Computed values

## ordered Hg0.25Cd0.75S (space group Pmn21, No. 31), p-type transport
r2SCAN with spin–orbit coupling results
Seebeck coefficient α for a doping density of 1e+18/cm³ at 900 K: 719 uV/K
Seebeck coefficient α for a doping density of 1e+19/cm³ at 900 K: 530 uV/K
Seebeck coefficient α for a doping density of 1e+20/cm³ at 900 K: 333 uV/K
Seebeck coefficient α for a doping density of 1e+21/cm³ at 900 K: 150 uV/K

## NaHoSe2 (space group R-3m, No. 166), p-type transport
r2SCAN with spin–orbit coupling results
Seebeck coefficient α for a doping density of 1e+18/cm³ at 900 K: 664 uV/K
Seebeck coefficient α for a doping density of 1e+19/cm³ at 900 K: 467 uV/K
Seebeck coefficient α for a doping density of 1e+20/cm³ at 900 K: 278 uV/K
Seebeck coefficient α for a doping density of 1e+21/cm³ at 900 K: 121 uV/K

## ordered ZnSe0.875S0.125 (space group F-43m, No. 216), conduction electrons
r2SCAN with spin–orbit coupling results
Seebeck coefficient α for a doping density of 1e+18/cm³ at 900 K: -388 uV/K
Seebeck coefficient α for a doping density of 1e+19/cm³ at 900 K: -201 uV/K
Seebeck coefficient α for a doping density of 1e+20/cm³ at 900 K: -70 uV/K

## Ca2Pt3O8 (space group R-3m), holes
r2SCAN with spin–orbit coupling results
remark: The undoped crystal's own electrons and holes change the coefficient by 10 μV/K or more up to 10¹⁸ per cm³ at 900 K, and the second set's often at heavier doping and lower temperature too. Those values hang on the gap, and on giving electrons and holes the same relaxation time. r2SCAN usually makes a gap too narrow. HSE06 gives these bands a gap of 2.98 eV
Seebeck coefficient α for a doping density of 1e+18/cm³ at 900 K: 730 uV/K
Seebeck coefficient α for a doping density of 1e+19/cm³ at 900 K: 571 uV/K
Seebeck coefficient α for a doping density of 1e+20/cm³ at 900 K: 374 uV/K
Seebeck coefficient α for a doping density of 1e+21/cm³ at 900 K: 178 uV/K

## Nb2PdS6 (space group C2/m, No. 12), conduction electrons
HSE06 with spin–orbit coupling results
Seebeck coefficient α for a doping density of 1e+18/cm³ at 900 K: 1 uV/K
Seebeck coefficient α for a doping density of 1e+19/cm³ at 900 K: -3 uV/K
Seebeck coefficient α for a doping density of 1e+20/cm³ at 900 K: -43 uV/K
Seebeck coefficient α for a doping density of 1e+21/cm³ at 900 K: -81 uV/K

## BaCdS2 (space group Pnma, No. 62), conduction electrons
HSE06 with spin–orbit coupling results
Seebeck coefficient α for a doping density of 1e+18/cm³ at 900 K: -501 uV/K
Seebeck coefficient α for a doping density of 1e+19/cm³ at 900 K: -307 uV/K
Seebeck coefficient α for a doping density of 1e+20/cm³ at 900 K: -139 uV/K

## C10H8CdN2O4S (space group P-421m, No. 113), conduction electrons
HSE06 with spin–orbit coupling results
remark: The electrons are so heavy that they may hop rather than move in bands, which the calculation assumes
Seebeck coefficient α for a doping density of 1e+18/cm³ at 900 K: -758 uV/K
Seebeck coefficient α for a doping density of 1e+19/cm³ at 900 K: -559 uV/K
Seebeck coefficient α for a doping density of 1e+20/cm³ at 900 K: -360 uV/K
Seebeck coefficient α for a doping density of 1e+21/cm³ at 900 K: -151 uV/K

## CsSmS2 (space group R-3m, No. 166), p-type transport
HSE results
Seebeck coefficient α for a doping density of 1e+18/cm³ at 900 K: 768 uV/K
Seebeck coefficient α for a doping density of 1e+19/cm³ at 900 K: 570 uV/K
Seebeck coefficient α for a doping density of 1e+20/cm³ at 900 K: 374 uV/K
Seebeck coefficient α for a doping density of 1e+21/cm³ at 900 K: 196 uV/K